ordered Sn0.5Ge0.5S0.25Te0.75 (R3m), under biaxial strain of +3% in the (0001) plane, other dimensions fixed; PBE0; computed E_gap: 1.33 eV
LiBSe2 (I-42d), at 3 GPa; r2SCAN+D3(BJ); εs: 7.6
TiPtAl5 (P4/mmm); hybrid DFT (HSE06); density of electronic states g(E) within roughly 0.2 eV on either side of the Fermi level: 0.334 states/eV per atom
VWCo2Sb2 (P-4m2); DFT (PBEsol); volume per atom: 16.4 Å³ per atom
NbS (niobium monosulfide) (P-6m2); DFT (PBEsol); ρ: 6.841 g cm⁻³; avg. NN distance rNN: 2.501 angstrom; unit-cell parameter a: 3.264 angstrom; unit cell dimension c: 3.287 angstrom; shortest distance between niobium and a neighbouring atom: 2.501 angstrom; vs experiment: a = 3.32, c = 3.23 Å (WC type, S-poor, in equilibrium with Nb, X-ray powder diffraction)
BaCu2SiS4 (I-42m); MACE-MPA-0 (machine-learned potential); formation energy per atom: -0.87 eV atom⁻¹
MgHfZrAg (P4mm); DFT (PBEsol); compression modulus: 83 GPa
ScInS2 (R-3m); HSE03; computed E_gap: 0.68 eV
Ba2Br5 (Ibam); PET-MAD-S 1.6 (machine-learned potential); volume per atom: 32.9 Å³ per atom
ordered InSbTe0.5Se2.5 (Pm); r2SCAN+D3(BJ); effective mass of electrons: 0.21 m0
Nb2TaIr (P42/mmc); DFT (r2SCAN); density of electronic states g(E) within roughly 0.2 eV on either side of the Fermi level: 0.536 states/eV per atom
WIn2PO8 (Cmmm); hybrid DFT (HSE06); density of electronic states g(E) within roughly 0.4 eV on either side of the Fermi level: 0.196 states/eV per atom